DFT results

| formula | symmetry | method | result |
|---|---|---|---|
| rock-salt BaO | - | G0W0@r²SCAN (with r²SCAN's spin-orbit coupling added) | theoretical smallest direct gap from G0W0 with spin-orbit coupling 3.87 eV; theoretical difference between the direct and fundamental band gaps (G0W0+SOC) 0.00 eV |
| Bi₂NiHf₆ | P-62m | Eliashberg theory (on r²SCAN's linear response, with PBEsol's spin-orbit correction) | linear specific heat coefficient γ_el (r2SCAN, incl. any SOC correction) 17.07 mJ/(mol K²); anisotropic Eliashberg T_c (r2SCAN, with any spin-orbit correction) 0.2 K; EPC constant λ 0.38; superconducting critical temperature T_c from the isotropic Eliashberg equations 0.1 K; r2SCAN London penetration depth λ_L in the clean limit, including any SOC correction 72 nm; intrinsic coherence length ξ_0 2532.5 nm |
| MoYB₄ | Pbam | strained cells' levels (r²SCAN, without spin-orbit coupling) | valence-band deformation potential 2.7 eV |
| BeCdSn2P4 | I-4 | a model fitted to full electron-phonon transport (PBEsol, on bands fitted to HSE06's, with spin-orbit coupling) | peak directionally averaged thermoelectric power factor for holes, predicted by a model fit to full matrix elements 23 μW/(cm K²) |
| zinc-blende CdSe | F-43m | AMSET without the carriers' screening of phonons (r²SCAN's bands fitted to HSE06's, with spin-orbit coupling) | POP share of the total electron scattering rate at 600 K (pure crystal) 96 %; ratio of the maximum n-type power factor along the best axis to the worst-axis power factor at the same carrier concentration (AMSET, 600 K) 1.0; maximum n-type power factor along the best axis at 600 K (AMSET) 3.9 μW/(cm K²); electrical conductivity at an electron concentration of 10¹⁹ cm⁻³ and 600 K (AMSET) 200 S/cm; AMSET-calculated mobility at 600 K for an electron concentration of 10¹⁹ cm⁻³ 125 cm²/Vs |
| AlCaGeH | P4/nmm | DFT-HSE06 | theoretical minimum direct band gap 0.16 eV |
| Ni₂Sc₅ | C2/c | isotropic Eliashberg theory in r²SCAN | r2SCAN-based critical temperature within the isotropic Migdal–Eliashberg formalism 3.8 K |
| AlPu₂Si₂ | P4/mbm | r²SCAN, with independent particles | optical constant k of the film at 248 nm 2.49; real part of the film's complex refractive index at 248 nm 2.06 |